LAK on r2SCAN geometries predicts that an O atom (bonded to 2 In, 1 Ga and 1 Zn; 3.19 Å from the defect) at an O vacancy holding two H (charge 0; as two H on metals; the missing O was bonded to 2 In and 2 Zn; nearest metals In at 2.2 Å, In at 2.2 Å, Zn at 2.6 Å, Zn at 3.1 Å and In at 3.7 Å) in amorphous In-Ga-Zn oxide (In:Ga:Zn = 2:1:2) (remark: such values missed their lab check; a learned potential made the glass) has an electric quadrupole coupling constant C_Q of the O-17 nucleus of -1.75 MHz.
PBEsol predicts that the polar Pca2₁ phase of ZrO2 with 3.12 cat.% Mg and compensating vacancies on 1.56% of O sites (lattice-matched to the polar phase's (111) plane under +2% biaxial strain, own minimum-energy orientation, cation disorder from a single Zr31MgO63 SQS) (remark: not checked against measurements) has a ΔE relative to the polar Pca2_1 film of 0.0 meV per formula unit.
r2SCAN ΔSCF on r2SCAN+rVV10 geometries predicts that a C atom (in C3H7Cl3MoO; bonded to H, O and 2 C) of the adsorbed product of the step O-MoCl4* + iPrOH → O-MoCl3(OiPr)* + HCl (earlier: MoCl5 binds at O-H and loses Cl as HCl) on (101)-oriented α-cristobalite SiO2 with a single-silanol surface concentration of 4.9 × 10¹⁴ cm⁻² (at a coverage of 0.61/nm²) (remark: not checked against measurements; the product may have lower forms) has a core-level C 1s binding-energy shift (relative to C bonded to H, O and 2 C in gaseous iPrOH) of 0.14 eV, an initial-state part of the C 1s shift (relative to C bonded to H, O and 2 C in gaseous iPrOH) of 1.29 eV and a final-state (screening) part of the C 1s shift (relative to C bonded to H, O and 2 C in gaseous iPrOH) of -1.15 eV.
HSE06 (relaxed in HSE06) gives one absorbed water molecule (undissociated or split into a hydroxyl pair) in an amorphous oxide with cation ratio In:Ga:Zn = 1:1:2 (averaged over sites bordering voids) (remark: a learned potential made the glass; not checked against measurements, and a related check on crystals missed) an energy change on splitting the molecule into two hydroxyl groups of -0.57 eV.